Computed values

- BaO2 (Immm): DD-RSH-CAM theoretical band-gap energy 5.89 eV